DFT results

Q: What does r2SCAN give for KCaScCl6 (P-31c)?
A: The r2SCAN gap without SOC is 4.66 eV.

Task: estimate the r2SCAN result for Cs3PbHg2Cl9 (P-3m1).
Answer: r2SCAN gap without SOC 0.76 eV

Task: estimate the r2SCAN result for BiMg2ScO6 (R3).
Answer: r2SCAN gap without SOC 2.58 eV

Task: estimate the r2SCAN result for SrCu2O2 (I4_1/amd).
Answer: r2SCAN gap without SOC 2.12 eV
In the lab, it shows a band gap of 3.3 eV (298 K).

Q: What does r2SCAN give for KLiWS4 (P2_1/m)?
A: The r2SCAN gap without SOC is 1.83 eV.

Q: What does r2SCAN give for Ta3O6N (Cm)?
A: The r2SCAN gap without SOC is 2.51 eV.

Q: What does r2SCAN give for C11H10N2O2 (Cc)?
A: The r2SCAN gap without SOC is 3.28 eV.

Q: What does r2SCAN give for AcBr2F (R3m)?
A: The r2SCAN gap without SOC is 4.73 eV.

Q: What does r2SCAN give for C4H8Li2N8O10 (P-1)?
A: The r2SCAN gap without SOC is 2.83 eV.

Task: estimate the r2SCAN result for Rb3Na3CaBr8 (R-3m).
Answer: r2SCAN gap without SOC 5.00 eV

Task: estimate the r2SCAN result for Na2MgZn2Se4 (C2/m).
Answer: r2SCAN gap without SOC 2.08 eV

Q: What does r2SCAN give for C14H10ClN3O4 (P-1)?
A: The r2SCAN gap without SOC is 1.53 eV.

Q: What does r2SCAN give for CdGeI4 (C2/m)?
A: The r2SCAN gap without SOC is 2.23 eV.

Task: estimate the r2SCAN result for calcium metaniobate (P-31m).
Answer: r2SCAN gap without SOC 4.09 eV

Task: estimate the r2SCAN result for Sc2RhAl (F-43m).
Answer: r2SCAN gap without SOC 0.41 eV

Q: What does r2SCAN give for K2Ni(C4O2S2)2·2H2O (P2_1/c)?
A: The r2SCAN gap without SOC is 1.33 eV.

Q: What does r2SCAN give for C13H8Br3NO (P-1)?
A: The r2SCAN gap without SOC is 2.21 eV.

Q: What does r2SCAN give for BeGaAlSe4 (I-4)?
A: The r2SCAN gap without SOC is 2.34 eV.

Task: estimate the r2SCAN result for CdH3SI3 (Pm).
Answer: r2SCAN gap without SOC 2.63 eV

Task: estimate the r2SCAN result for Ag2Zn3F8 (C2/m).
Answer: r2SCAN gap without SOC 2.05 eV

Task: estimate the r2SCAN result for K2Ca(SeO3)2 (R-3m).
Answer: r2SCAN gap without SOC 4.86 eV

Q: What does r2SCAN give for ScTc2O8Cl (P-3m1)?
A: The r2SCAN gap without SOC is 2.03 eV.

Q: What does r2SCAN give for C16H16BClFeO3 (P-1)?
A: The r2SCAN gap without SOC is 3.82 eV.

Task: estimate the r2SCAN result for LiAgBr2 (P3m1).
Answer: r2SCAN gap without SOC 2.61 eV